Calculated properties

| Compound | Space group | System | Theory | Remark | Result |
|---|---|---|---|---|---|
| amorphous InGaZnO4 with 6.9 OH per nm² | - | reaction O-H* + TiCl4 → O-TiCl3* + HCl (first ligand exchange), 1.16 nm² cell | RPBE//r2SCAN+rVV10 | r2SCAN+rVV10 missed its lab check on barriers; a barrierless path may exist; one patch of a glass that a learned potential made; other bonds change too | reaction barrier referenced to the starting point of the path 1.12 eV; ΔE‡ measured from the infinitely separated reactants 1.29 eV; reverse barrier from the adsorbed products 0.56 eV; ΔE‡_overall, largest rise from any state to a subsequent one, desorption step included 1.29 eV |
| alpha-cristobalite SiO2 (101) surface, single silanol coverage 4.9 /nm² | - | reaction O-HfCl(OH)2* + H2O → O-Hf(OH)3* + HCl (co-reactant's ligand exchange; following O-H* + HfCl4 → O-HfCl3* + HCl and then O-HfCl3* + H2O → O-HfCl2(OH)* + HCl and then O-HfCl2(OH)* + H2O → O-HfCl(OH)2* + HCl; the grafted Hf is bonded to one O and one OH of the surface), surface supercell of 1.63 nm² | ωB97M-V//r2SCAN+rVV10 | not checked against measurements | pre-reaction adsorption energy, negative when bound -0.80 eV; energy of the separated products relative to the separated reactants 0.38 eV; E_rxn with the gaseous product still adsorbed, relative to the separated reactants 0.07 eV; desorption energy of the gas-phase product 0.31 eV |
| N adatom on Rh(110) | - | N areal density 1.6 nm⁻², minimum-energy site | rev-vdW-DF2 | - | vertical offset of N above the highest atoms of the clean substrate 1.23 Å; distance from the nitrogen atom to its nearest rhodium neighbor 1.80 Å; Bader effective charge of N -0.59 e |
| pristine cobalt (0001) substrate | - | surface Co atom (bonded to 9 Co, and to N and Si of the adsorbate; 0.2 Å above the adsorbate-free surface's top heavy atom; one of 2 alike) beside reacted SiH(NMe2)3 (split into C6H18N3Si (on Co) and H (on Co)), coverage 1.19 × 10¹⁴ cm⁻² | r2SCAN+rVV10 | other products may be lower | min. Co-Co bond distance 2.44 Å; Co-Co bond length (max) 2.57 Å; cobalt–nitrogen bond distance to the adsorbate 2.15 Å; cobalt–silicon bond distance to the adsorbate 2.51 Å |
| amorphous HfO2 with 6.7×10¹⁴ OH/cm² | - | reaction Hf(NEtMe)4 → HfC12H32N4(H)* (in which the surface's O-H bond parts, with what it took from the surface in brackets; Hf(NEtMe)4 = tetrakis(ethylmethylamido)hafnium) at a full inhibitor layer of butanethiol (bound by BuSH + OH* → C4H9S* + H2O; 3.3 per nm²), 10 Pa gas pressure, 1.19 nm² cell | transition-state theory on ωB97M-V//r2SCAN+rVV10 | not checked against measurements; from a constrained structure, not a true saddle; one patch of a glass that a learned potential made; the product can fall back, so it assumes a further step that takes 1 s; the top may be a constrained point on the way into the layer; with estimated vibrations | lg(r_net / s⁻¹) per site, competing pathways excluded, T = 150 °C 0.3; lg(r_net / s⁻¹) per site, competing pathways excluded, T = 250 °C -2.6; lg(r_net / s⁻¹) per site, competing pathways excluded, T = 350 °C -5.4 |
| AlH(CH3)F(ads) on RuAl(100) with Al termination | - | - | detailed balance with unit sticking on r2SCAN+rVV10//rev-vdW-DF2 | the same calculation in rev-vdW-DF2 missed its lab check on binding energies | common logarithm of the desorption rate coefficient k_des in s⁻¹ at 200 °C -9.0; common logarithm of the desorption rate coefficient k_des in s⁻¹ at 300 °C -4.3; common logarithm of the desorption rate coefficient k_des in s⁻¹ at 400 °C -1.0 |
| Sc (single atom) / free-standing pristine 1L 1T-PtSe2 | - | - | RPBE on r2SCAN+rVV10 geometries | not checked against measurements; may not be converged; a trap on the path costs more to leave | penetration barrier through the sheet from the landing site 0.24 eV |
| wurtzite AlN with Lu on 33.3% of the cation sites | - | (0001) film at +2% biaxial strain, one quasi-random Al32Lu16N48 cell, lowest unconstrained path found for polarization reversal in 48 formula units | r2SCAN meta-GGA | not checked against measurements | activation barrier for ferroelectric switching 44.7 meV per formula unit |
| β-Ga2O3 | - | Li(Ga) center, Ga tetrahedral site, q = -2, defect density 1e20 cm⁻³, without phonon–carrier scattering | PBEsol (partly with r2SCAN force constants) + T-matrix and Boltzmann transport | the same calculation in r2SCAN missed its lab check on dopants that give free carriers; the defect's scattering is probably a little low; the change in the bonds probably reaches beyond the atoms calculated; the longest shear waves are probably too slow | mean defect scattering rate of 1 THz phonons 0.47 ns⁻¹ |
| aluminum nitride AlN | P63mc | 1/3[2-1-10](0001) slip, shuffle set | PBEsol on r2SCAN geometries | not checked against measurements | unstable stacking energy, atoms relaxed only perpendicular to the fault plane 2575 mJ/m² |
| gas-phase reaction GaMeF2 → GaMeF + F | - | - | PBE0-D3(BJ) | not checked against measurements | bond dissociation enthalpy, ΔH_298 519.2 kJ/mol; ΔrS(298 K, 1 bar) 139 J/(mol K) |
| gas-phase fragmentation of the ZnCl(NiPr2)⁻ anion to ZnCl⁻ and neutral NiPr2 | - | - | ωB97M-V//ωB97X-D3(BJ) | not checked against measurements | energy of dissociation at 0 K 1.26 eV |
| β-Si3N4 | - | Ti(Si) center, charge -1, spin 1/2, about Cs symmetry, nucleus: Si with 4 N at 1.68 to 1.76 Å, 3.0 Å from the atom with the most spin, mean of 2 alike | PBEsol on HSE06 geometries | the isotropic part lacks core polarization | isotropic hyperfine constant a(²⁹Si) -23.3 MHz; A_dip(²⁹Si) (A∥ = A_iso + 2A_dip) 0.83 MHz |
| Ta(NH)Cl4(ads) → TaCl4(ads) + NH(ads) on ε-TaN(10-11) (N termination) | - | - | harmonic transition-state theory on rev-vdW-DF2 | this method missed its lab check on barriers; the barrier may be far too high, as the path may not begin at the reactant's lowest pose | log10 kb (s⁻¹ per site, unit coverages) at 300 °C -5.8 |
| the gas-phase ion-pair formation e⁻ + AlFBr2 → AlFBr⁺ + Br⁻ + e⁻ | - | - | r2SCAN-D4//ωB97X-D3(BJ) | not checked against measurements | Eth (thermochemical, 0 K) 9.02 eV |
| elementary step CH3C(O)C(CH)CH2* + O* → CH2C(CH)C(CH2)O* + OH* on Ru(10-11) | - | - | harmonic transition-state theory on RPBE//rev-vdW-DF2 | the barrier may be too low, as DFT didn't follow the whole path | log10(kf/s⁻¹) at 200 °C, per site at unit coverages 0.8; log10(kf/s⁻¹) at 300 °C, per site at unit coverages 2.9; log10(kf/s⁻¹) at 400 °C, per site at unit coverages 4.4; log10 kb (s⁻¹ per site, unit coverages) at 300 °C 6.9 |